Simulation summary

rhombohedral In₃Al₂P₅(112̄0) surface (space group R3m, #160), 4.1 Å film / PET-OMAD-S (machine-learned potential) / surface energy 0.66 J/m2
WMo₂S₆, two-dimensional (2D) nanosheet / hybrid DFT (HSE06) / electron affinity 3.96 eV